According to r²SCAN, a Zn atom (bonded to 4 O; 3.76 Å from the defect) at interstitial H (charge +1; as a hydroxyl; nearest metals Ga at 2.3 Å, Zn at 2.6 Å, Zn at 2.8 Å, Ga at 3.3 Å and In at 3.5 Å) in reduced-density amorphous InGaZnO4 (ρ = 5.24 g cm⁻³) (remark: not checked against measurements; a learned potential made the glass; without the cell's charged background, about 0.2 eV higher per unit of positive charge; with the core hole its sign may differ) has an initial-state Zn 1s core-level binding energy shift relative to the Zn average in the defect-free film of -0.27 eV and a Zn 1s binding energy shift in the initial-state approximation, relative to the same atom without the defect of 0.18 eV.